polar HfO₂ with an O3c vacancy next to La (Δμ(O) = −3.8 eV) | HSE06 (remark: Fermi level 2 eV below the conduction edge) | energy cost of forming the defect 2.37 eV